DFT results

| Compound | Symmetry | Method | Average volume per atom [A^3/atom] |
|---|---|---|---|
| Li-La-Tl-In compound Li3La3Tl2In | P-62m, #189 | r2SCAN | 27.6 |
| europium rhodium silicide EuRhSi | P4/nmm, #129 | r2SCAN | 20.4 |